Calculated properties

* barium gallium arsenide BaGa₂As₂ (P2₁/c, No. 14), (010)-oriented surface, 19.7 Å film: HSE06@PBE electron affinity (EA) 2.41 eV
* Ge₃SiTi₂V₂ (Fmm2, No. 42): DFT-PBEsol average distance from Si to its 12 nearest neighbors 2.742 Å
* CaBe2Ge2 (P4/nmm), (100) surface, 8.1 Å film: DFT-PBE mean nearest-neighbour (NN) spacing 2.467 Å, film thickness t from the outermost nuclear positions 6.404 Å, shortest interatomic distance 2.276 Å
* CsF₆GeRb (F4̄3m, No. 216): DFT-PBE formation energy per atom -2.76 eV per atom
* MoSeTe (P6₃mc, No. 186), 2D slab, 1 layer: r2SCAN+rVV10 theoretical bandgap energy 1.38 eV
* tin platinum sulfide SnPtS₄ (C2/m, No. 12): DFT (LDA) theoretical bandgap energy 0.46 eV
* beta-Si3N4 (P63/m): DFT-HSE06 theoretical bandgap energy 5.76 eV; vs measured: Si3N4 (amorphous): band gap = 5.0 eV (approximate value)
* S₂Se₂SnZr (P2/m, No. 10), As at the Se position (As_{Se}), 1 in 8: PBE+D3(BJ) ΔE_sub 1.49 eV
* cubic spinel cadmium indate, Pb at the In position (Pb_{In}), 1 in 8: DFT-PBE lattice parameter a 9.395 Å, average nearest-neighbor distance at the 6-coordinate dopant site 2.294 Å, volumetric strain based on volume per atom 2.045 %
* tantalum molybdenum sulfide TaMoS₄ (P6̄m2, No. 187), In at the Mo position (In_{Mo}), 1 in 4: r2SCAN+rVV10 density of states N(E) averaged over approximately EF ± 0.4 eV 0.549 states/eV per atom
* Y2O3 (R-3c): DFT (LDA) formation energy per atom -3.89 eV per atom; vs measured: Y2O3 (Ia-3): formation enthalpy = -1905.3 kJ/mol (298 K)
* HfSSe (P3m1, No. 156), 2D slab, 3 layers: DFT-PBE (remark: doubtful) electron affinity (EA) 5.38 eV
* magnesium cadmium zinc oxide Mg₂CdZnO₄ (P3m1, No. 156): SevenNet-l3i5 (machine-learned potential) (remark: without LO-TO splitting) highest Γ-point phonon frequency 580 cm^-1
* C₃GeSi₈ (P3m1, No. 156), neutral C monovacancy (V_{C}) (site 1 of 3), 36-atom cell: GFN1-xTB (tight binding) density of states N(E) averaged over approximately EF ± 0.4 eV 0.216 states/eV per atom
* Zn3S2Se (Imm2): HSE06@PBE theoretical bandgap energy 2.84 eV
* ScInGe2O7 (C2): WC average volume per atom 12.9 Å3/atom
* CNNbTa(112̄0) surface (R3m, No. 160), 6.3 Å film: PET-OMAD-S (machine-learned potential) surface energy 2.96 J/m^2
* AlBAs2 (R3m), (11-20) surface, 13.0 Å film: DFT-PBE mean nearest-neighbour (NN) spacing 2.170 Å, film thickness t from the outermost nuclear positions 12.14 Å, shortest interatomic distance 2.061 Å
* AlBNP (Pmc2₁, No. 26): DFT-PBEsol largest normal-mode wavenumber at the simulation cell's Brillouin-zone center 887.8 cm^-1
* NiO₄Sb₂ (P4₂/mbc, No. 135), neutral antisite Ni on the Sb sublattice (Ni_{Sb}), 28-atom cell: DFT-PBE (remark: not the ground state; doubtful) total magnetization of the cell 5 μ_B, largest atomic spin magnetic moment 1.376 μ_B
* SSeW, neutral antisite S on the W sublattice (S_{W}) in a sheet, 36-atom cell, from the pure elements: DFT-PBEsol (remark: doubtful: it includes the strain energy of another functional's geometry) formation energy E_f 5.69 eV
* scandium aluminum nitride ScAl₃N₄ (P4̄3m, No. 215): DFT (LDA) largest normal-mode wavenumber at the simulation cell's Brillouin-zone center 726.7 cm^-1, alloy formation enthalpy from the F4̄3m parent compounds AlN and ScN 80.95 meV per atom
* iridium cobalt cadmium silicide IrCoCdSi (P4mm, No. 99): PET-OMat-S (machine-learned potential) C44 66.95 GPa, ν_VRH 0.307, longitudinal wave speed cL in a polycrystal 4.759 km/s, transverse sound velocity vt of the polycrystalline aggregate 2.514 km/s, Debye temperature (elastic) 346.8 K
* zirconium tin telluride ZrSnTe (P4/nmm, No. 129), (100)-oriented surface, 6.2 Å film: DFT-PBE mean nearest-neighbour (NN) spacing 2.962 Å, film thickness t from the outermost nuclear positions 4.448 Å, shortest interatomic distance 2.870 Å